Computed values

Formula & System & Theory & Remark & Result \\
\hline
a-HfO$_2$ (6.7 OH/nm²) & reaction O-H* + HfCl4 → O-HfCl3* + HCl at a full inhibitor layer of phenylphosphonic acid (bound by PhPO3H2 + OH* → PC6H5O3* + H* + H2O; 3.3 per nm²), 1.19 nm² cell & optB88-vdW//r2SCAN+rVV10 & not checked against measurements; an unconfirmed saddle; one patch of a glass that a learned potential made & ΔE‡ relative to the separated reactants -0.09 eV; transition-state energy relative to the adsorbed state 1.08 eV; change in transition-state energy on inhibition, inhibited minus uninhibited, most favourable site on each surface 1.40 eV \\
bare TiN(100) & reaction [C3H4F3S]* + MoO2Cl2 → Cl* + [C3H4F3S]MoO2Cl at a full inhibitor layer of CF3C2H4SH (bound by CF3C2H4SH → C3H4SF3* + ½ H2; 5.6 per nm²), 1.78 nm² cell & rev-vdW-DF2//r2SCAN+rVV10 & not checked against measurements; in the adsorbed product the ligand only bridges to the surface; other bonds change too & reaction energy before product desorption, relative to the separated reactants -0.08 eV \\